Calculated properties

According to SevenNet-l3i5 (machine-learned potential), InGa6P3As4 [R3m] has a ΔEf of -0.34 eV per atom.

At the r2SCAN+rVV10 level, AgCuHgSiSe4 [#82] shows a ΔEf of -0.31 eV per atom.